{"compound": "Li3UO4", "space_group": "I4/mmm", "system": "(100) surface, 6.7 Å film", "method": "HSE06", "largest spin moment on one atom [μB]": 1.085}